{"formula": "W3MoCrN5", "sg": "P3m1", "case": "-1% uniaxial strain along [0001]", "xc": "PBEsol", "DOS near EF (about ±0.2 eV) [states/eV per atom]": 0.633, "spin polarisation of the electronic states near the Fermi level [%]": 16.85, "ΔE vs. the undeformed cell [meV atom⁻¹]": 2.011, "axial stress under uniaxial loading (tensile positive) [GPa]": -6.425}
{"formula": "monoclinic V2TiZrO8", "sg": "Cm", "xc": "MACE-MPA-0 (machine-learned potential)", "minimum optical phonon frequency ω_min at the Γ point (imaginary modes negative) [1/cm]": 67.33}
{"formula": "InGa3S4", "sg": "P3m1", "case": "+1% biaxial strain in the (0001) plane", "xc": "rev-vdW-DF2", "directional harmonic mean hole mass ⟨1/mh*⟩⁻¹ [mₑ]": 0.325, "ΔE vs. the undeformed cell [meV atom⁻¹]": 1.433, "average in-plane stress (tensile positive) [GPa]": 1.128}
{"formula": "SnMoS4", "sg": "P21/m", "case": "-1.5% biaxial strain in the (001) plane", "xc": "PBE+D3(BJ)", "a-axis lattice constant [Å]": 5.932, "b-axis length [Å]": 3.384, "cell length c [Å]": 11.79, "crystallographic density Dx [g/cc]": 4.870, "⟨dNN⟩ [Å]": 2.470, "minimum distance from Mo to its nearest neighbors [Å]": 2.399}
{"formula": "cubic In3BP4", "sg": "P-43m", "xc": "HSE06@PBE", "calculated bandgap energy [eV]": 1.1}
{"formula": "hexagonal FeLiN", "sg": "P6_3mc", "case": "uniaxial strain ε = -1.5% along [0001]", "xc": "vdW-DF-C09", "remark": "without LO-TO splitting", "highest Γ-point phonon frequency [1/cm]": 732}
{"formula": "Hf2ZrTi2N5", "sg": "Imm2", "case": "-1.6% biaxial strain in the (100) plane", "xc": "PBE", "DOS near EF (about ±0.2 eV) [states/eV per atom]": 0.385, "ΔE vs. the undeformed cell [meV atom⁻¹]": 10.06, "average in-plane stress (tensile positive) [GPa]": -9.255}
{"formula": "hexagonal MoWSe4", "sg": "P-6m2", "case": "(0001)-plane biaxial strain: +0.8%", "xc": "rev-vdW-DF2", "minimum optical phonon frequency ω_min at the Γ point (imaginary modes negative) [1/cm]": 23.97}
{"formula": "rhombohedral Fe2BiScO6", "sg": "R3", "case": "(0001)-plane biaxial strain: -3%", "xc": "MACE-MPA-0 (machine-learned potential)", "atomic volume [Å³ per atom]": 12}
{"formula": "monoclinic PdPt3Si4", "sg": "Pm", "case": "(010)-plane biaxial strain: +0.75%", "xc": "PBE", "DOS near EF (about ±0.2 eV) [states/eV per atom]": 0.238, "ΔE vs. the undeformed cell [meV atom⁻¹]": 0.963, "average in-plane stress (tensile positive) [GPa]": 1.418}
{"formula": "tetragonal LiSb", "sg": "P4/mmm", "xc": "r²SCAN", "DOS near EF (about ±0.2 eV) [states/eV per atom]": 0.269, "mean Fermi velocity ⟨vF⟩ [10⁵ m/s]": 13.79, "VRH shear modulus G [GPa]": 16.59, "VRH Young's modulus [GPa]": 44.14, "single-crystal elastic constant C11 [GPa]": 132.2, "single-crystal elastic constant C12 [GPa]": 4.80}
{"formula": "hexagonal ScTe", "sg": "P6_3/mmc", "case": "+3% axial strain along [11-20] at fixed cross-section", "xc": "PET-OMAD-S (machine-learned potential)", "ΔE vs. the undeformed cell [meV atom⁻¹]": 6.084, "axial stress under uniaxial loading (tensile positive) [GPa]": 2.615}
{"formula": "orthorhombic Pt3Co6TaTi2", "sg": "Pmm2", "xc": "AM05", "remark": "doubtful: it includes the strain energy of another functional's geometry", "formation energy from the elements [eV atom⁻¹]": -0.5}
{"formula": "rhombohedral Zn3Cd2S3Se2", "sg": "R3m", "case": "uniaxial strain ε = +1.5% along [0001]", "xc": "LDA", "atomic volume [Å³ per atom]": 22}
{"formula": "orthorhombic ScB2N3", "sg": "Amm2", "xc": "rVV10", "formation energy from the elements [eV atom⁻¹]": -0.9}
{"formula": "trigonal GaAuTe2", "sg": "P-3m1", "case": "with the lattice vectors of AuAlTe2", "xc": "LDA (VWN)", "DOS near EF (about ±0.2 eV) [states/eV per atom]": 0.444, "mean Fermi velocity ⟨vF⟩ [10⁵ m/s]": 7.318}